| Crystal | Space group | Functional | Magnetization M [μB per atom] |
|---|---|---|---|
| CoPdBr5 | C2/c, monoclinic | r²SCAN+rVV10 | 0.00 |
| Pd6BeTl2 | Fm-3m, cubic | r2SCAN | 0.00 |